First-principles data

Q: What does VASP (PBEsol) give for sodium-doped SnSe with a dopant concentration of 10^20.03 cm⁻³, grown at 700 °C and anion share 1?
A: The log₁₀(p/cm⁻³) is 20.52, the EA − EV is 0.00147 eV, the base-10 logarithm of the compensating charge per cubic centimeter is 15.78, the log10 concentration at the solubility limit (at./cm³) is 20.87 and the dopant supersaturation is -0.321 eV.

Q: What does VASP (PBEsol) give for the 4H polytype of SiC containing 10^17.5 Al dopant atoms/cm³ after growth at 1950 °C in a 10^−1 bar hydrogen ambient with anion share 1 (remark: hydrogen from H2 or its compound with the anion, whichever gives it the lower chemical potential)?
A: The log₁₀(p/cm⁻³) is 17.09, the base-10 logarithm of the compensating charge per cubic centimeter is 14.11 and the dopant supersaturation is -1.80 eV.

Q: What does VASP (PBEsol) give for beryllium-doped GaAs with a dopant concentration of 10^18.83 cm⁻³, grown at 800 °C and anion share 0.52?
A: The log₁₀(p/cm⁻³) is 18.83, the base-10 logarithm of the compensating charge per cubic centimeter is 13.81, the log10 concentration at the solubility limit (at./cm³) is 20.71 and the dopant supersaturation is -0.871 eV.

Q: What does VASP (PBEsol with hybrid band edges) give for lithium-doped CuI with a dopant concentration of 10^18 cm⁻³, grown at 150 °C and anion share 1?
A: The log₁₀(p/cm⁻³) is 18.84, the EA − EV is 0.150 eV, the base-10 logarithm of the compensating charge per cubic centimeter is 15.21, the log10 concentration at the solubility limit (at./cm³) is 21.03 and the dopant supersaturation is -0.255 eV.

Q: What does our DFT code (r2SCAN) give for SnS, doped with 10^19.6 cm⁻³ Na, grown at 700 °C with anion share 0.8?
A: The log₁₀(p/cm⁻³) is 20.34, the EA − EV is 0.00141 eV, the log10 concentration at the solubility limit (at./cm³) is 20.76 and the dopant supersaturation is -0.390 eV.

Task: estimate the HSE06 defect energies in mass action result for WS2, doped with 10^20.7 cm⁻³ Nb, grown at 800 °C with anion share 0.8.
Answer: log₁₀(p/cm⁻³) 20.70 and dopant supersaturation 0.183 eV

Q: What does VASP (PBEsol with hybrid band edges) give for 4H-SiC, doped with 10^19.65 cm⁻³ Al, grown at 1550 °C with anion share 0.5 and 10^−1 bar of hydrogen, annealed at 1200 °C (remark: hydrogen from H2 or its compound with the anion, whichever gives it the lower chemical potential)?
A: The log₁₀(p/cm⁻³) is 16.73, the base-10 logarithm of the compensating charge per cubic centimeter is 17.8, the log10 concentration at the solubility limit (at./cm³) is 19.24 and the dopant supersaturation is 0.245 eV.

Q: What does VASP (PBEsol with hybrid band edges) give for niobium-doped WSe2 with a dopant concentration of 10^20.7 cm⁻³, grown at 900 °C and anion share 0.5?
A: The log₁₀(p/cm⁻³) is 20.70, the log10 concentration at the solubility limit (at./cm³) is 20.69 and the dopant supersaturation is 0.00688 eV.

Task: estimate the VASP (PBEsol with hybrid band edges) result for InAs–GaAs alloy (47% GaAs) doped with Mg to 10^16.1 cm⁻³, grown at 500 °C, anion share 0.2 and a hydrogen partial pressure of 10^−1 bar, with a post-growth anneal at 400 °C.
Answer: log₁₀(p/cm⁻³) 16.10, EA − EV 0.0173 eV, base-10 logarithm of the compensating charge per cubic centimeter 12.96, log10 concentration at the solubility limit (at./cm³) 17.79 and dopant supersaturation -0.370 eV

Task: estimate the VASP (PBEsol) result for SnSe, doped with 10^17 cm⁻³ Ag, grown at 300 °C with anion share 1.
Answer: log₁₀(p/cm⁻³) 19.51, EA − EV 0.00487 eV and dopant supersaturation -0.251 eV

Q: What does VASP (PBEsol) give for cubic BN doped with beryllium to a concentration of 10^19.2 cm⁻³ and annealed at 575 °C after growth at 1700 °C, anion share 1 and a hydrogen pressure of 10^−3.5 bar (remark: hydrogen from H2 or its compound with the anion, whichever gives it the lower chemical potential)?
A: The log₁₀(p/cm⁻³) is 18.57, the EA − EV is 0.174 eV and the dopant supersaturation is -0.586 eV.

Q: What does VASP (PBEsol with hybrid band edges) give for a sample of CuBr with 10^19.4 Li and 10^18.4 Ag dopant atoms per cubic centimeter that was grown at 200 °C (anion share 1, hydrogen pressure 10^−3 bar) before annealing at 200 °C (remark: hydrogen from H2 or its compound with the anion, whichever gives it the lower chemical potential)?
A: The log₁₀(p/cm⁻³) is 15.55, the base-10 logarithm of the compensating charge per cubic centimeter is 19.29 and the dopant supersaturation is -0.241 eV.

Q: What does VASP (PBEsol with hybrid band edges) give for as-grown diamond (C) with 10^19.3 cm⁻³ B doping (growth temperature 1700 °C)?
A: The log₁₀(p/cm⁻³) is 17.03, the log10 concentration at the solubility limit (at./cm³) is 19.76 and the dopant supersaturation is -0.312 eV.

Q: What does VASP (PBEsol with hybrid band edges) give for ZnTe:P,S ([P] = 10^18.9 cm⁻³, [S] = 10^17.5 cm⁻³) grown at 900 °C with anion share 0.2?
A: The log₁₀(p/cm⁻³) is 18.89, the base-10 logarithm of the compensating charge per cubic centimeter is 17.3 and the dopant supersaturation is -0.135 eV.

Task: estimate the VASP (PBEsol with hybrid band edges) result for GaP–GaAs alloy (45% GaAs) doped with Mg to 10^18.5 cm⁻³, grown at 1000 °C, anion share 0.78 and a hydrogen partial pressure of 10^−2 bar, with a post-growth anneal at 500 °C.
Answer: log₁₀(p/cm⁻³) 18.46, log10 concentration at the solubility limit (at./cm³) 18.86 and dopant supersaturation -0.176 eV

Q: What does HSE (33% exact exchange) defect energies in mass action give for phosphorus-doped ZnTe containing 5 mol% CdTe, with a dopant concentration of 10^19.3 cm⁻³, grown at 1000 °C and anion share 0.4?
A: The log₁₀(p/cm⁻³) is 19.30, the base-10 logarithm of the compensating charge per cubic centimeter is 16.68 and the dopant supersaturation is -0.0408 eV.